* rhombohedral ScSbO3 in R3m: DFT-r2SCAN (remark: signs depend on the cell's orientation) electronic contribution to the electro-optic coefficient r33 -1.43 pm/V, electronic contribution to the electro-optic coefficient r22 -0.62 pm/V, electronic contribution to the electro-optic coefficient r51 -0.77 pm/V, electronic contribution to the electro-optic coefficient r13 -0.69 pm/V
* K2NiF4-type SrLaCoO4 in I4mm: r2SCAN and r2SCAN+U (remark: signs depend on the cell's orientation) electronic contribution to the electro-optic coefficient r13 1.67 pm/V, electronic contribution to the electro-optic coefficient r51 1.80 pm/V, electronic contribution to the electro-optic coefficient r33 3.08 pm/V
* rhombohedral Mg2HfSnO6 (magnesium hafnium tin oxide) in R3: DFT-r2SCAN (remark: signs depend on the cell's orientation) electronic contribution to the electro-optic coefficient r33 1.07 pm/V, electronic contribution to the electro-optic coefficient r13 -0.21 pm/V, electronic contribution to the electro-optic coefficient r22 -0.45 pm/V, electronic contribution to the electro-optic coefficient r11 0.12 pm/V, electronic contribution to the electro-optic coefficient r41 0.00 pm/V, electronic contribution to the electro-optic coefficient r51 -0.21 pm/V
* rhombohedral Mg3MoO6 (magnesium molybdenum oxide) in R3: DFT-r2SCAN (remark: signs depend on the cell's orientation) electronic contribution to the electro-optic coefficient r33 -1.44 pm/V, electronic contribution to the electro-optic coefficient r13 0.47 pm/V, electronic contribution to the electro-optic coefficient r51 0.48 pm/V, electronic contribution to the electro-optic coefficient r41 0.00 pm/V, electronic contribution to the electro-optic coefficient r22 0.11 pm/V, electronic contribution to the electro-optic coefficient r11 -0.27 pm/V
* orthorhombic LaTaO4 (lanthanum tantalum oxide) in Cmc21: DFT-r2SCAN (remark: signs depend on the cell's orientation) electronic contribution to the electro-optic coefficient r51 -0.42 pm/V, electronic contribution to the electro-optic coefficient r33 -1.00 pm/V, electronic contribution to the electro-optic coefficient r13 -0.40 pm/V, electronic contribution to the electro-optic coefficient r23 -0.10 pm/V, electronic contribution to the electro-optic coefficient r42 -0.09 pm/V
* rhombohedral ScIn2AlO6 (scandium indium aluminum oxide) in R3: DFT-r2SCAN (remark: signs depend on the cell's orientation) electronic contribution to the electro-optic coefficient r33 0.04 pm/V, electronic contribution to the electro-optic coefficient r13 0.12 pm/V, electronic contribution to the electro-optic coefficient r11 0.42 pm/V, electronic contribution to the electro-optic coefficient r51 0.12 pm/V, electronic contribution to the electro-optic coefficient r41 0.00 pm/V, electronic contribution to the electro-optic coefficient r22 -0.19 pm/V
* rhombohedral Ca2LaNbO6 (calcium lanthanum niobium oxide) in R3: DFT-r2SCAN (remark: signs depend on the cell's orientation) electronic contribution to the electro-optic coefficient r33 1.89 pm/V, electronic contribution to the electro-optic coefficient r51 0.15 pm/V, electronic contribution to the electro-optic coefficient r22 -0.58 pm/V, electronic contribution to the electro-optic coefficient r13 0.14 pm/V, electronic contribution to the electro-optic coefficient r11 0.41 pm/V, electronic contribution to the electro-optic coefficient r41 0.00 pm/V
* alpha-Na2S2 in P-62m: DFT-r2SCAN (remark: signs depend on the cell's orientation) electronic contribution to the electro-optic coefficient r11 0.14 pm/V
* cubic MgTiIrAl intermetallic in F-43m: DFT-r2SCAN (remark: signs depend on the cell's orientation) electronic contribution to the electro-optic coefficient r41 -0.53 pm/V
* orthorhombic Bi3InS6 (bismuth indium sulfide) in Cmc21: r2SCAN and r2SCAN+rVV10 (remark: signs depend on the cell's orientation) electronic contribution to the electro-optic coefficient r42 -0.51 pm/V, electronic contribution to the electro-optic coefficient r51 -0.65 pm/V, electronic contribution to the electro-optic coefficient r33 1.60 pm/V, electronic contribution to the electro-optic coefficient r13 -0.65 pm/V, electronic contribution to the electro-optic coefficient r23 -0.53 pm/V
* Pb3Zr2TiO9 in P3m1: DFT-r2SCAN (remark: signs depend on the cell's orientation) electronic contribution to the electro-optic coefficient r33 -1.47 pm/V, electronic contribution to the electro-optic coefficient r51 -0.22 pm/V, electronic contribution to the electro-optic coefficient r22 0.61 pm/V, electronic contribution to the electro-optic coefficient r13 -0.20 pm/V
* orthorhombic Ba2MgBi2 intermetallic in Cmc21: r2SCAN and r2SCAN+rVV10 (remark: signs depend on the cell's orientation) electronic contribution to the electro-optic coefficient r23 0.37 pm/V, electronic contribution to the electro-optic coefficient r33 0.63 pm/V, electronic contribution to the electro-optic coefficient r42 0.36 pm/V, electronic contribution to the electro-optic coefficient r13 0.33 pm/V, electronic contribution to the electro-optic coefficient r51 0.34 pm/V